Computed values

PBE+D2 gives a sheet of H3OF an electron affinity of 1.79 eV.
r2SCAN meta-GGA predicts that a sheet of InCl3 has an electron affinity of 3.99 eV.
HSE06 hybrid DFT predicts that a sheet of As<sub>2</sub>SeS<sub>2</sub> (-2% biaxial strain in its plane) has an electron affinity of 3.35 eV.
DFT (PBE) predicts that a sheet of WSTe (remark: doubtful) has an electron affinity of 4.41 eV.